Crystal	Symmetry	Functional	Result
NaInOS	Pmc21	r²SCAN shifted to the HSE06 gap	zero-frequency electronic refractive index 1.93; high-frequency dielectric constant 3.74; refractive index n (λ = 589 nm) 2.01; Δn (long-wavelength limit) 0.135; birefringence value (Δn) at λ = 589 nm 0.158; constringence 15
CsAcTiO4	P21/m	r²SCAN shifted to the HSE06 gap	zero-frequency electronic refractive index 1.79; high-frequency dielectric constant 3.19; refractive index n (λ = 589 nm) 1.82; Δn (long-wavelength limit) 0.085; birefringence value (Δn) at λ = 589 nm 0.091; constringence 39
Ag5PtCl12	P-1, triclinic	r²SCAN+rVV10 shifted to the HSE06 gap	zero-frequency electronic refractive index 2.54; high-frequency dielectric constant 6.43; refractive index n (λ = 589 nm) 2.19; Δn (long-wavelength limit) 0.621; birefringence value (Δn) at λ = 589 nm 0.661; direct absorption onset at α = 1 μm⁻¹ 1.20 eV
Na2ScCl5	Cmcm, orthorhombic	r²SCAN+rVV10 shifted to the HSE06 gap	zero-frequency electronic refractive index 1.64; high-frequency dielectric constant 2.70; refractive index n (λ = 589 nm) 1.67; Δn (long-wavelength limit) 0.047; birefringence value (Δn) at λ = 589 nm 0.052; constringence 32